{"compound": "C₉H₈MnO₈", "space_group": "No. 2", "method": "r2SCAN+SOC", "magnetic anisotropy energy density [MJ/m³]": 0.0098, "magnetocrystalline anisotropy energy [meV per magnetic atom]": 0.014}
{"compound": "Sr₂TeS", "space_group": "No. 166", "method": "r2SCAN+rVV10", "electron density-of-states effective mass [m_e]": 0.98, "electron effective density of states (Nc) at 300 K [per cm³]": 2.4e+19, "energy difference between the first and second conduction bands [eV]": 2.30, "m_h* [m_e]": 0.74, "valence band DOS mass [m_e]": 1.2, "hole effective density of states (Nv) at 300 K [per cm³]": 3.4e+19}
{"compound": "Gd₂YNi₃Al₃", "space_group": "No. 38", "method": "r²SCAN", "principal component of the electric field gradient at the gadolinium site [×10²¹ V/m²]": 10.0, "gadolinium electric field gradient (EFG) asymmetry parameter": 0.62, "absolute value of eQV_zz/h at the gadolinium nucleus [MHz]": 307, "Gd NQR frequency ν_NQR (highest line) [MHz]": 163, "principal component of the electric field gradient at the yttrium site [×10²¹ V/m²]": 2.88, "yttrium electric field gradient (EFG) asymmetry parameter": 0.93}
{"compound": "Sn2Ge2O7", "space_group": "P-1", "method": "r2SCAN+SOC", "spin splitting of the valence band [meV]": 0.00, "valence-band spin-splitting constant [eV Å]": 0.00, "energy separation of the spin-split conduction bands [meV]": 0.00, "spin-splitting parameter α of the conduction band [eV Å]": 0.00}
{"compound": "Pd₂AgBi", "space_group": "No. 225", "method": "r²SCAN", "Pd 4d PDOS per atom integrated over occupied states": 9.5, "centroid of the occupied Pd 4d PDOS (E_F = 0) [eV]": -2.71, "Ag 4d PDOS per atom integrated over occupied states": 9.9, "centroid of the occupied Ag 4d PDOS (E_F = 0) [eV]": -4.66, "Bi 6s PDOS per atom integrated over occupied states": 1.8, "centroid of the occupied Bi 6s PDOS (E_F = 0) [eV]": -11.18}
{"compound": "K3YF7", "space_group": "Cm", "method": "HSE", "computed single-spin-channel band gap [eV]": 8.98}
{"compound": "C₁₀H₉AgF₃N₃O₃S", "space_group": "No. 2", "method": "r2SCAN+rVV10", "Pugh's ductility index (B/G)": 3.09, "longitudinal sound velocity [km s⁻¹]": 3.30, "transverse sound velocity [km s⁻¹]": 1.57, "mean acoustic wave velocity [km s⁻¹]": 1.76, "Debye temperature θ_D [K]": 237, "theoretical minimum κ_L [W/(m K)]": 0.73}
{"compound": "RbCeCu₂P₂", "space_group": "No. 164", "method": "r²SCAN", "average volume per atom [Å³ per atom]": 22}
{"compound": "AmZn₅", "space_group": "No. 191", "method": "r²SCAN", "modulus of the Am atomic spin moment with SO coupling [Bohr magnetons]": 6.20}
{"compound": "Cs₂SO₄", "space_group": "No. 62", "method": "r²SCAN", "shortest S–O distance [Å]": 1.48, "shortest Cs–O distance [Å]": 3.06}
{"compound": "GaAmTeO6", "space_group": "P-31c", "method": "r²SCAN", "electron effective mass in the ab plane [m_e]": 15, "m_e*[001] [m_e]": 12}
{"compound": "La₁₁Rh₄Ag₉", "space_group": "No. 65", "method": "r²SCAN", "DOS(E_F) [per eV per atom]": 0.89}